When Y2BiO2 (I4/mmm) (+4.5% uniaxial strain along [100]) is calculated with HISS, the lowest zone-center optical phonon frequency (negative if imaginary) is 55.32 1/cm.